{"compound": "Al(CH3)2Cp adsorbed on Al-terminated θ-CuAl2(001)", "method": "rev-vdW-DF2", "shortest bond from adsorbate Al to surface Al [Å]": 2.68, "shortest bond from adsorbate Al to surface Cu [Å]": 2.71, "shortest bond from adsorbate C to surface Al [Å]": 2.07, "longest Al-C bond length within the adsorbate [Å]": 2.15, "longest C-C bond length within the adsorbate [Å]": 1.55}
{"compound": "adsorbed Al(CH3CH(CH2)CH3)2Cl on the Al–Sc-terminated (111) surface of Al3Sc", "method": "rev-vdW-DF2", "shortest bond from adsorbate Al to surface Al [Å]": 2.85, "shortest bond from adsorbate Al to surface Sc [Å]": 3.27, "shortest bond from adsorbate Cl to surface Sc [Å]": 2.54, "Al-C bond length within the adsorbate [Å]": 2.01, "longest C-C bond length within the adsorbate [Å]": 1.54, "Al-Cl bond length within the adsorbate [Å]": 2.33}